Computed values

Q: What does DFT (r2SCAN) give for Ba2TiGeO6 (space group P4/mmm)?
A: The median energy of the optical transitions is 8.162 eV.

Q: What does hybrid DFT (HSE06) give for CaO?
A: The median energy of the optical transitions is 10.92 eV.

Task: estimate the hybrid DFT (HSE06) result for Li2CdSiS2Se2 (space group Fmm2).
Answer: median energy of the optical transitions 7.421 eV

Q: What does N12 give for zircon-type LuPO4 (space group I41/amd)?
A: The median energy of the optical transitions is 11.72 eV.

Task: estimate the r2SCAN-L result for ZnBiNO (space group P4/nmm) (P = 12 GPa).
Answer: median energy of the optical transitions 4.464 eV

Task: estimate the DFT (r2SCAN) result for Cs6BiSbS6 (space group R3m).
Answer: median energy of the optical transitions 6.264 eV

Task: estimate the DFT (r2SCAN) result for Cs3InF6 (space group I4/mmm) (at the lattice parameters of Cs3TlF6).
Answer: median energy of the optical transitions 13.96 eV

Q: What does DFT (r2SCAN) give for wadsleyite (Mg2SiO4) (space group Imma) (P = 20 GPa)?
A: The median energy of the optical transitions is 14.43 eV.

Q: What does DFT (r2SCAN) give for Ba2HgMoO6 (space group Fm-3m) (remark: doubtful: two programs disagree under PBEsol)?
A: The median energy of the optical transitions is 5.987 eV.

Q: What does HSEsol give for Ag3AlGa2S6 (space group P31c)?
A: The median energy of the optical transitions is 5.955 eV.

Q: What does DFT (PBEsol) give for SrCuSF (space group P4/nmm) (uniaxial [001] strain of -2.4%)?
A: The median energy of the optical transitions is 5.914 eV, the energy relative to the unstrained cell is 2.252 meV/atom and the uniaxial stress, positive in tension is -1.676 GPa.

Task: estimate the mTASK result for SnZrTi2O8 (space group P422).
Answer: median energy of the optical transitions 7.977 eV